PBE predicts that BaSc2NbO6 [R32] has an enthalpy of formation of -2.9 eV/atom.
PBE predicts that Pb2RuNbO6 [P4/mmm] has an a-axis length of 4.053 Å, a lattice parameter c of 8.020 Å, a ρ of 8.879 g/cm3 and an average nearest-neighbor distance of 2.146 Å.
r2SCAN gives SiGe5N8 [Pm] (remark: doubtful: it includes the strain energy of another functional's geometry) an enthalpy of formation of -0.4 eV/atom.
PBE+U gives YCuV3O8 [P3m1] a volume of 12 Å³/atom.